First-principles data

crystal; symmetry; case; functional; largest on-site spin moment [Bohr magnetons]
Ge2VSbTe5; P3m1; biaxially strained by -1.6% in the (0001) plane; HSE06 hybrid DFT; 2.472
LiFeNbO4; Imma; -; GGA-PBE; 3.616
Sr3TiFeO6; R-3c; -; r2SCAN meta-GGA; 3.630
SbMnO3; I4mm; -; rev-vdW-DF2; 3.273